PW6B95-D3(BJ)//ωB97X-D3(BJ) predicts that Ru(tmm)(CO)₂ + Si₂H₆ → Ru(SiH₃)₂(tmm)(CO)₂ (oxidative addition, gas phase) (tmm: trimethylenemethane) (remark: the same calculation in ωB97M-V missed its lab check on transition metals' reaction enthalpies; the bond is only partly broken in the product) has a reaction enthalpy at 298 K of -127.8 kJ/mol.